Formula & Space group & System & Functional & Remark & Result & expt. \\
\hline
ordered Hf$_{0.5}$Ti$_{0.5}$Se$_2$ & P$\bar{4}$m2 & - & MACE-MPA-0 (machine-learned potential) & - & lowest optical phonon at the zone centre (negative if imaginary) -53.57 cm⁻¹ & - \\
TiSiTe & - & sheet & r2SCAN & - & lowest optical phonon at the zone centre (negative if imaginary) 68.28 cm⁻¹ & - \\
GaAlNP & Pm & - & PBE & - & lowest optical phonon at the zone centre (negative if imaginary) 59.07 cm⁻¹ & - \\
ordered Sc$_{0.5}$In$_{0.5}$N & R$\bar{3}$m & - & PET-OMat-S (machine-learned potential) & - & lowest optical phonon at the zone centre (negative if imaginary) 131.2 cm⁻¹ & - \\
Al$_3$P$_2$As & P3m1 & - & PBEsol & - & lowest optical phonon at the zone centre (negative if imaginary) 74.92 cm⁻¹; mean electronic relative permittivity 8.703; long-wavelength refractive index (mean over directions) 2.950; birefringence (extraordinary less ordinary index) -0.001 & - \\
L12 TiZn3 & Pm-3m & on the lattice of VZn3 & PET-OMat-S (machine-learned potential) & - & lowest optical phonon at the zone centre (negative if imaginary) 158.0 cm⁻¹ & - \\
AlGaNAs & P3m1 & +2% biaxial strain in the (0001) plane, other dimensions held & SevenNet-0 (machine-learned potential) & - & lowest optical phonon at the zone centre (negative if imaginary) 87.90 cm⁻¹ & - \\
Ti$_2$ZrVN$_4$ & C2/m & - & SevenNet-l3i5 (machine-learned potential) & - & lowest optical phonon at the zone centre (negative if imaginary) 148.3 cm⁻¹ & - \\
GaN & - & 2D sheet & PBE & - & lowest optical phonon at the zone centre (negative if imaginary) 287.8 cm⁻¹ & - \\
Cu$_3$IBr$_2$ & P$\bar{3}$m1 & - & PBE & - & lowest optical phonon at the zone centre (negative if imaginary) -60.73 cm⁻¹ & - \\
MoS$_2$ & - & 2D sheet, on the lattice of MoSe2 & PBE & - & lowest optical phonon at the zone centre (negative if imaginary) 260.5 cm⁻¹ & - \\
ordered Sc$_{0.75}$Al$_{0.25}$N & P4/mmm & -1.2% uniaxial strain along [110] & PBEsol & doubtful & lowest optical phonon at the zone centre (negative if imaginary) -142.3 cm⁻¹ & - \\
3C-SiC & F$\bar{4}$3m & -1% biaxial strain in the (001) plane & PBE & - & lowest optical phonon at the zone centre (negative if imaginary) 785.5 cm⁻¹; mean electronic relative permittivity 6.969; long-wavelength refractive index (mean over directions) 2.640; birefringence (extraordinary less ordinary index) 0.013 & unstrained SiC (3C, F-43m): electronic permittivity = 6.5; unstrained SiC (phase not stated): size of the birefringence = 0.043 (single crystal, at 589 nm); unstrained SiC (β, F-43m): refractive index = 2.647 (at 589 nm) \\
Ta2O5 & Cmmm & +2% uniaxial strain along [010], other dimensions held & CHGNet 0.3.0 (machine-learned potential) & - & lowest optical phonon at the zone centre (negative if imaginary) -43.21 cm⁻¹ & - \\
antifluorite PbMg$_2$ & - & +1% uniaxial strain along [110] & PBEsol & - & lowest optical phonon at the zone centre (negative if imaginary) 169.2 cm⁻¹ & - \\
ordered In$_{0.5}$Al$_{0.5}$As$_{0.5}$Sb$_{0.5}$ & Pmm2 & +1.2% biaxial strain in the (001) plane & PET-MAD-S 1.6 (machine-learned potential) & - & lowest optical phonon at the zone centre (negative if imaginary) 59.77 cm⁻¹ & - \\
1T-TaSe2 & P-3m1 & -3% biaxial strain in the (0001) plane, other dimensions held & PBE+D3(BJ) & - & lowest optical phonon at the zone centre (negative if imaginary) 159.3 cm⁻¹ & - \\
InBiN$_2$ & P4/mmm & - & PET-MAD-S 1.6 (machine-learned potential) & - & lowest optical phonon at the zone centre (negative if imaginary) -159.4 cm⁻¹ & - \\
ordered W$_{0.5}$Mo$_{0.5}$SSe & P3m1 & +2.4% biaxial strain in the (0001) plane & PBE+D3(BJ) & - & lowest optical phonon at the zone centre (negative if imaginary) 28.25 cm⁻¹ & - \\
rutile SnO$_2$ & - & +3.6% shear strain between [100] and [001] & rigid-ion Morse (force field) & - & lowest optical phonon at the zone centre (negative if imaginary) 170.1 cm⁻¹ & - \\
CaCu2P2 & I4/mmm & - & PET-OMat-S (machine-learned potential) & - & lowest optical phonon at the zone centre (negative if imaginary) -32.16 cm⁻¹ & - \\
GeHf$_2$O$_6$ & C222 & +1.5% biaxial strain in the (100) plane, other dimensions held & PBE & - & lowest optical phonon at the zone centre (negative if imaginary) 56.20 cm⁻¹; mean electronic relative permittivity 2.628; long-wavelength refractive index (mean over directions) 1.621 & - \\
wurtzite AlN & - & +1% uniaxial strain along [0001] & PBE & - & lowest optical phonon at the zone centre (negative if imaginary) 234.9 cm⁻¹ & - \\
rhombohedral Sb & - & +1% biaxial strain in the (0001) plane & PBE+D3 & - & lowest optical phonon at the zone centre (negative if imaginary) 94.34 cm⁻¹ & - \\
rock-salt AgCl & Fm-3m & -0.75% uniaxial strain along [110] & PBEsol & - & lowest optical phonon at the zone centre (negative if imaginary) 115.6 cm⁻¹; mean electronic relative permittivity 5.473; long-wavelength refractive index (mean over directions) 2.339 & unstrained AgCl (Fm-3m): electronic permittivity = 4 (square of refractive index), refractive index = 2.0965 (at 500 nm, 297.05 K) \\
2H-MoTe$_2$ & - & +1.5% biaxial strain in the (0001) plane & rev-vdW-DF2 & - & lowest optical phonon at the zone centre (negative if imaginary) 25.64 cm⁻¹ & - \\
WC-type MoN & - & -3% biaxial strain in the (0001) plane & PBEsol & - & lowest optical phonon at the zone centre (negative if imaginary) 537.5 cm⁻¹ & - \\
GaIn$_5$N$_6$ & Pmm2 & - & GFN1-xTB (tight binding) & - & lowest optical phonon at the zone centre (negative if imaginary) 55.41 cm⁻¹ & - \\
SeTiO4 & Cmmm & - & PET-MAD-S 1.6 (machine-learned potential) & - & lowest optical phonon at the zone centre (negative if imaginary) -418.1 cm⁻¹ & - \\
α-GeTe & R3m & +1.6% biaxial strain in the (11-20) plane, other dimensions held & PET-OMat-S (machine-learned potential) & - & lowest optical phonon at the zone centre (negative if imaginary) 98.36 cm⁻¹ & - \\
TiO$_2$ & Pnma & +2.25% shear strain between [100] and [001] & PET-OMat-S (machine-learned potential) & - & lowest optical phonon at the zone centre (negative if imaginary) 23.98 cm⁻¹ & - \\
Pd4InGa & P-6m2 & - & MACE-MPA-0 (machine-learned potential) & - & lowest optical phonon at the zone centre (negative if imaginary) -26.87 cm⁻¹ & - \\